First-principles data

With PBE, we obtain for ScTaMo2 [P2/m] (ε_biax = +1% in the (001) plane) a largest Ta–ligand distance in the first coordination shell of 3.296 Å and a lattice strain Δd/d_0 of the (001) planes of -1.073 %.
Calculations on TiTaCo3Al3 [Pmm2] (6 GPa) with PBEsol yield a largest Ta–ligand distance in the first coordination shell of 2.754 Å and a volumetric strain of -3.192 %.
With PBEsol, we obtain for LaYTa2O8 [C2] (ε_biax = -1.6% in the (100) plane) a largest Ta–ligand distance in the first coordination shell of 1.957 Å and a lattice strain Δd/d_0 of the (100) planes of 1.262 %.
With r2SCAN, we obtain for TaNbAl6 [C2/m] (uniaxial strain ε = +0.8% along [001]) a largest Ta–ligand distance in the first coordination shell of 2.885 Å and a strain averaged over the two transverse directions of -0.128 %.